DFT results

Task: estimate the PBEsol on HSE06 geometries result for a pair made of lanthanum at the aluminum position and hafnium at the aluminum position in alpha-Al₂O₃ [R-3c] (charge +2, spin 1/2, about C1 symmetry, nucleus: Al with 6 O at 1.77 to 2.23 Å, 2.23 Å from the atom with the most spin).
Answer: quadrupole coupling eQVzz/h of ²⁷Al -8.14 MHz and net spin on the atom (in its Voronoi cell) -0.002 electrons

Task: estimate the PBEsol on HSE06 geometries result for C on N's site next to Zr on Al's site in wurtzite AlN [P63mc] (charge +1, spin 1/2, about C3v symmetry, nucleus: Al with 3 N at 1.87 to 1.89 Å and 1 C at 1.97 Å, 1.97 Å from the atom with the most spin, mean of 3 alike).
Answer: quadrupole coupling eQVzz/h of ²⁷Al 2.81 MHz and net spin on the atom (in its Voronoi cell) 0.007 electrons